Task: estimate the rev-vdW-DF2 result for adsorbed RuCl2(CO)3 on the aluminum-terminated (100) surface of RuAl already bearing 1.9 CH3CH(CH2)CH3 per square nanometer (A = 1.07 nm²) (remark: it may split as it lands).
Answer: closest Ru(ads)–Al(surf) contact 2.80 angstrom, closest O(ads)–Al(surf) contact 2.09 angstrom, closest Cl(ads)–Al(surf) contact 2.32 angstrom, r_max(Ru–C), adsorbate-internal bonds 1.96 angstrom, r_max(C–O), adsorbate-internal bonds 1.20 angstrom and r_max(Ru–Cl), adsorbate-internal bonds 2.60 angstrom